Task: estimate the DFT (LDA) result for AgAu3In4O8 in R-3m (remark: doubtful: it includes the strain energy of another functional's geometry).
Answer: ΔE$_{mix}$ vs. R$\bar{3}$m AgInO$_{2}$ and R$\bar{3}$m AuInO$_{2}$ -6.904 meV/atom